SnPbGe2Si2 [#2] by LDA (remark: doubtful: it includes the strain energy of another functional's geometry) → energy of mixing from SnGeSi and PbGeSi in the C2/m structure 4.072 meV/atom